Formula; Case; Theory; Remark; Result
free-standing (111) slab of polar orthorhombic (Pca21) Hf0.5Zr0.5O2 with 5 cation layers; polar axis c, Hf and Zr in alternate planes, with 4 × (O added as a peroxide) on each face per 45 Å² cell; r2SCAN+rVV10; "not checked against measurements; the k-mesh can miss a band edge"; "E_vac − E_CBM(bulk) at the positive polar face 2.92 eV; EA (bulk band edge, negative polar face) 4.03 eV"
free-standing (100) slab of monoclinic (P21/c) HfO2 with 6 cation layers; with 1 HCl taken up on each face per 27 Å² cell; HSE06 on r2SCAN+rVV10 geometries; "not checked against measurements; sensitive to the arrangement of H; the k-mesh can miss a band edge"; average bulk-based EA of the two surfaces 3.84 eV
free-standing (001) slab of polar orthorhombic (Pca21) ZrO2 with 4 cation layers; polar axis c, with 1 × (OH⁻ added on the positive face and H⁺ added on the negative face) per 27 Å² cell; one-shot HSE06 on r2SCAN+rVV10 orbitals and geometries; "not checked against measurements; sensitive to the arrangement of H; the k-mesh can miss a band edge"; "E_vac − E_CBM(bulk) at the positive polar face 2.03 eV; EA (bulk band edge, negative polar face) 2.08 eV"